Simulation summary

With r²SCAN+rVV10, we obtain for the reaction O-Si(nPr)(OMe)2* + H2O → O-Si(nPr)(OH)(OMe)* + MeOH (co-reactant's ligand exchange; following O-H* + Si(nPr)(OMe)3 → O-Si(nPr)(OMe)2* + MeOH; the grafted Si is bonded to one O of the surface) on amorphous SiO2 with 4.1 OH per nm² (1.45 nm² cell) (remark: one patch of a glass that a learned potential made) a TS distance between the Si and O atoms that become bonded of 1.85 angstrom, a distance between H and O at the transition state, the shorter of two bonds the reaction forms of 1.03 angstrom, a distance between H and O at the transition state, the longer of two bonds the reaction forms of 1.16 angstrom, a TS bond length of the shorter of the two O–H bonds that are cleaved of 1.24 angstrom, a R(O-H) in the transition-state geometry, longer of the two bonds broken of 1.47 angstrom and a TS bond length of the Si–O bond that is cleaved of 1.82 angstrom.
With r²SCAN+rVV10, we obtain for the etch step (*Si)Ge(OH)3 → *Si(OH) + Ge(OH)2(g) (Ge(OH)2 leaving) on Si(111), with one H on each top Si atom (1.15 nm² cell) a silicon-oxygen distance in the transition-state geometry, for the bond that forms of 2.11 angstrom, a Ge-O separation at the saddle point (bond broken in the reaction) of 1.93 angstrom, a Ge-Si separation at the saddle point (bond broken in the reaction) of 2.46 angstrom and a minimum possible magnitude of the TS imaginary frequency of 192 cm-1.